formula, space group, functional, density [g cm⁻³], energy relative to competing phases [meV atom⁻¹], energy of cohesion [eV/atom], DOS at the Fermi level [per eV per atom]
tetragonal ZnPt2Li, "P4/mmm, tetragonal", r2SCAN meta-GGA, 14.43, 41, 4.21, 0.27